First-principles data

crystal  space group  method  density [g/cm³]  energy above competing phases [meV/atom]  cohesive energy [eV/atom]
K2AuAsS4  P21/m  r²SCAN+rVV10  3.79  -8  3.38
NaMnSO4F  #15  r2SCAN  3.24  -5  4.50